First-principles data

When the reaction SiMe3Cl → SiMe3* + Cl* (SiMe3Cl = chlorotrimethylsilane) on pristine Cu(111) (0.88 nm² cell, gas at 10 Pa) is calculated with transition-state theory on optB88-vdW//r2SCAN+rVV10 (remark: r2SCAN+rVV10 missed its lab check on sticking probabilities), the Arrhenius activation energy of the reaction from the adsorbed state at 250 °C is 1.06 eV, the lg(k/s⁻¹) for the reaction starting from the adsorbed state, 250 °C is 1.9, the log k_b (base 10, backward reaction, s⁻¹) at 250 °C is 1.7 and the log10 of the site-normalized forward reaction rate in s⁻¹ at 250 °C, treating the reaction as irreversible is -5.0.

We ran transition-state theory on r2SCAN+rVV10 on the reaction EtOH → OEt* + H* (by O-H scission, opening one of the surface's Si-O bonds; EtOH = ethanol) on methylated amorphous SiO2 (a model of SiOCH), with 2.8 Si-CH3 and 1.4 OH per nm² (1.45 nm² cell, gas at 10 Pa) (remark: this method missed its lab check on sticking probabilities; one patch of a glass that a learned potential made; the slab may have a lower form) and found that its Arrhenius activation energy of the reaction from the adsorbed state at 250 °C is 0.80 eV, its log10 of the frequency factor for reaction of the adsorbed molecule in s⁻¹ at 250 °C is 11.6, its lg(k/s⁻¹) for the reaction starting from the adsorbed state, 250 °C is 3.9, its log k_b (base 10, backward reaction, s⁻¹) at 250 °C is 3.9 and its log10 of the site-normalized forward reaction rate in s⁻¹ at 250 °C, treating the reaction as irreversible is -1.7.

We ran transition-state theory on rev-vdW-DF2//r2SCAN+rVV10 on the reaction C2H3O2* + H2O → AcOH + OH* at a full inhibitor layer of acetic acid (bound by AcOH + NH2* → C2H3O2* + NH3; 4.3 per nm²) on amorphous Si₃N₄ with surface densities of 4.3 NH₂ and 4.3 NH per nm² (1.16 nm² cell, gas at 10 Pa) (remark: r2SCAN+rVV10 missed its lab check on layers' densities and losses; its edge-sharing tetrahedra may be unusually reactive; one patch of a glass that a learned potential made; the saddle covers only part of the step; the slab has a lower form; the top comes before the co-reactant splits) and found that its Arrhenius activation energy of the reaction from the adsorbed state at 250 °C is 0.88 eV, its lg(k/s⁻¹) for the reaction starting from the adsorbed state, 250 °C is 2.8, its log k_b (base 10, backward reaction, s⁻¹) at 250 °C is 0.8 and its log10 of the reactive uptake coefficient at 250 °C is -8.8.

When the reaction BuCN → C5H8N* + H* (by C-H scission; BuCN = pentanenitrile) on bare Ru(0001) (1.01 nm² cell, gas at 10 Pa) is calculated with transition-state theory on rev-vdW-DF2//r2SCAN+rVV10 (remark: this method missed its lab check on sticking probabilities), the Arrhenius activation energy of the reaction from the adsorbed state at 250 °C is 0.62 eV, the lg(k/s⁻¹) for the reaction starting from the adsorbed state, 250 °C is 6.8, the log k_b (base 10, backward reaction, s⁻¹) at 250 °C is 8.1 and the log10 of the reactive uptake coefficient at 250 °C is 0.0.

When the reaction C3H9OSi* + H2O → C3H10OSi + OH* at a full inhibitor layer of (diethylamino)trimethylsilane (bound by SiMe3(NEt2) + H* → SiC3H9* + C4H11N; 2.5 per nm²) on amorphous HfO2 with 6.7 OH per nm² (1.19 nm² cell, gas at 10 Pa) is calculated with transition-state theory on r2SCAN+rVV10 (remark: this method missed its lab check on layers' densities and losses; one patch of a glass that a learned potential made), the Arrhenius activation energy of the reaction from the adsorbed state at 250 °C is 0.72 eV, the log10 of the frequency factor for reaction of the adsorbed molecule in s⁻¹ at 250 °C is 12.0, the lg(k/s⁻¹) for the reaction starting from the adsorbed state, 250 °C is 5.1, the log k_b (base 10, backward reaction, s⁻¹) at 250 °C is 12.6 and the log10 of the reactive uptake coefficient at 250 °C is -4.0.

We ran transition-state theory on ωB97M-V//r2SCAN+rVV10 on the reaction O-H* + Ru(EtCp)2 → O-Ru(EtCp)* + EtCpH (Ru(EtCp)2 = bis(ethylcyclopentadienyl)ruthenium) at a full inhibitor layer of butanethiol (bound by BuSH + OH* → C4H9S* + H2O; 3.0 per nm²), less one molecule per cell, on hydroxylated m-ZrO₂(1̄11) surface (4.5 bridging OH/nm²) (1.33 nm² cell, gas at 10 Pa) (remark: not checked against measurements; from a constrained structure, not a true saddle; with estimated vibrations) and found that its Arrhenius activation energy of the reaction from the adsorbed state at 250 °C is 2.79 eV, its lg(k/s⁻¹) for the reaction starting from the adsorbed state, 250 °C is -14.4 and its log10 of the reactive uptake coefficient at 250 °C is -22.1.

When the reaction [C2H5S]* + Mo(CO)6 → [C2H5S]Mo(CO)5* + CO at a full inhibitor layer of ethanethiol (bound by EtSH + OH* → C2H5S* + H2O; 4.5 per nm²), less one molecule per cell, on amorphous Al₂O₃ surface bearing 7.2 OH groups per nm² (1.11 nm² cell, gas at 10 Pa) is calculated with transition-state theory on optB88-vdW//r2SCAN+rVV10 (remark: not checked against measurements; one patch of a glass that a learned potential made; the slab has a lower form; with estimated vibrations), the Arrhenius activation energy of the reaction from the adsorbed state at 250 °C is 1.28 eV, the lg(k/s⁻¹) for the reaction starting from the adsorbed state, 250 °C is 0.3, the log k_b (base 10, backward reaction, s⁻¹) at 250 °C is 6.3 and the log10 of the reactive uptake coefficient at 250 °C is -9.2.

When the reaction Hf(NMe2)4 → C8H23HfN4* + H* (by C-H scission; Hf(NMe2)4 = tetrakis(dimethylamido)hafnium) at a full inhibitor layer of methanethiol (bound by MeSH → CH3S* + ½ H2; 8.1 per nm²), less one molecule per cell, on pristine W(110) (1.48 nm² cell, gas at 10 Pa) is calculated with transition-state theory on rev-vdW-DF2//r2SCAN+rVV10 (remark: not checked against measurements; an unconfirmed saddle; the reference layer relaxed to a lower form; with estimated vibrations), the Arrhenius activation energy of the reaction from the adsorbed state at 250 °C is 2.52 eV, the lg(k/s⁻¹) for the reaction starting from the adsorbed state, 250 °C is -15.8 and the log10 of the reactive uptake coefficient at 250 °C is -29.5.